Calculated properties

At the DFT-LDA level, rhombohedral Al3Mo3Ti [R3] shows a density of electronic states g(E) within roughly 0.4 eV on either side of the Fermi level of 0.801 states/eV per atom.
At the SCAN level, LaCu2Pt3 [Cmmm] shows a density of electronic states g(E) within roughly 0.4 eV on either side of the Fermi level of 0.426 states/eV per atom.
According to AM05, orthorhombic NiCoGe2 [Pmc2_1] ((100) biaxial strain ε_∥ = +2%, ordered-cell indexing) has a density of electronic states g(E) within roughly 0.4 eV on either side of the Fermi level of 0.463 states/eV per atom.
At the PBEsol+D3(BJ) level, CdCuGe [Ima2] shows a density of electronic states g(E) within roughly 0.4 eV on either side of the Fermi level of 0.347 states/eV per atom.
At the DFT (PBEsol) level, La2CCl [R-3m] shows a density of electronic states g(E) within roughly 0.4 eV on either side of the Fermi level of 0.364 states/eV per atom.
At the rev-vdW-DF2 level, Hf4Co7Ge6 [Im-3m] shows a density of electronic states g(E) within roughly 0.4 eV on either side of the Fermi level of 0.500 states/eV per atom.
According to DFT-LDA, a neutral Mo-on-W antisite defect in trigonal ordered W0.5Mo0.5N [P3m1] (36-atom simulation cell) has a density of electronic states g(E) within roughly 0.4 eV on either side of the Fermi level of 0.650 states/eV per atom.
According to SCAN, a neutral Te-on-Pt antisite defect (next to 3 Pt and 3 Te) in monoclinic Pt2Te3 [C2/m] (30-atom simulation cell) has a density of electronic states g(E) within roughly 0.4 eV on either side of the Fermi level of 0.372 states/eV per atom.
At the DFT (PBE) level, a neutral Ge vacancy defect in rhombohedral Si2CGe [R3m] (28-atom simulation cell) shows a density of electronic states g(E) within roughly 0.4 eV on either side of the Fermi level of 0.149 states/eV per atom.
At the DFT (PBE) level, substitutional C on the N site in rock-salt ZrN [Fm-3m] (1-in-16 replacement) shows a density of electronic states g(E) within roughly 0.4 eV on either side of the Fermi level of 0.308 states/eV per atom.
At the DFT (PBE) level, cubic ordered Hf0.5Zr0.5Mo2 [F-43m] shows a density of electronic states g(E) within roughly 0.4 eV on either side of the Fermi level of 0.601 states/eV per atom.
At the r2SCAN meta-GGA level, a neutral W-on-Al antisite in W2AlN [P63/mmc] (32-atom cell) shows a density of electronic states g(E) within roughly 0.4 eV on either side of the Fermi level of 0.552 states/eV per atom.